Computed values

compound	case	functional	remark	0/-1 trap level above the valence band edge of 4H-SiC [eV]	-1/-2 trap level above the valence band edge of 4H-SiC [eV]
Si on C's site near the interface of nitrided SiO2 on the polar faces of 4H-SiC	0.4 Å into the 4H-SiC from interface 2, the C face, (000-1), of 4H-SiC against nitrided SiO2, at a site bonded to 1 O + 3 Si	DFT-r2SCAN	one site in one model; one charge is only metastable; a charge may be bound only by the small cell; the same calculation in HSE06 missed its lab check	3.15	3.48